HSE06 run on HfZr2Zn3 (No. 123) (remark: doubtful: it includes the strain energy of another functional's geometry) finished: heat of formation = -0.26 eV atom⁻¹
r²SCAN+D3(BJ) run on Zn3Al5 (No. 166) (remark: doubtful: it includes the strain energy of another functional's geometry) finished: heat of formation = 0.04 eV atom⁻¹
r²SCAN run on Ca3SiO (No. 74) finished: heat of formation = -1.64 eV atom⁻¹
WC run on MgTaVO6 (No. 8) (remark: doubtful: it includes the strain energy of another functional's geometry) finished: heat of formation = -2.65 eV atom⁻¹